Within MACE-MPA-0 (machine-learned potential), C1 Co3 Cu1 La1 [P6/mmm, hexagonal] (remark: without LO-TO splitting) is found to have a top optical phonon of 534 cm-1.
C4 O1 Zr5 [Immm, orthorhombic] was studied in DFT (PBEsol) (remark: without LO-TO splitting), where its top optical phonon equals 607 cm-1.
Within PET-MAD-S 1.6 (machine-learned potential), Cl8 K1 Pb2 Rb2 [P-1, triclinic] (remark: without LO-TO splitting) is found to have a top optical phonon of 197 cm-1.
B2 In3 Sb5 [I-4m2, tetragonal] was studied in PET-OMat-S (machine-learned potential) (remark: without LO-TO splitting), where its top optical phonon equals 462 cm-1.
Within r2SCAN meta-GGA, Au1 Pd1 Sn4 [P4/mmm, tetragonal] (remark: without LO-TO splitting) is found to have a top optical phonon of 148 cm-1.
Lu1 O4 Sc5 Se4 [P-1, triclinic] was studied in MACE-MPA-0 (machine-learned potential) (remark: without LO-TO splitting), where its top optical phonon equals 374 cm-1.
Within optPBE-vdW, ZrRuFeSi [F-43m] (remark: without LO-TO splitting) is found to have a top optical phonon of 260 cm-1.
Hf2 O6 Sn1 Sr1 [P4/mmm, tetragonal] was studied in SevenNet-0 (machine-learned potential) (remark: without LO-TO splitting), where its top optical phonon equals 765 cm-1.
Cl6 In2 Na1 Ti1 [R-3, rhombohedral] was studied in PET-OMat-S (machine-learned potential) (remark: without LO-TO splitting), where its top optical phonon equals 275 cm-1.
Within DFT (PBEsol), InGaAl8As4Bi6 [Pm] (remark: without LO-TO splitting) is found to have a top optical phonon of 344 cm-1.
Within r2SCAN meta-GGA, Bi1 Cs1 Na2 [Fm-3m, cubic] (remark: without LO-TO splitting) is found to have a top optical phonon of 125 cm-1.
Pu1 Ru1 [Pm-3m, cubic] (uniaxially strained by +0.8% along [110]) was studied in r2SCAN meta-GGA (remark: doubtful; without LO-TO splitting), where its top optical phonon equals 130 cm-1.